Simulation summary

compound; symmetry; theory; reflectance dip wavelength [nm]; reflectance at the dip [%]
Ba2SrPd2 intermetallic; No. 71; r²SCAN; 550; 40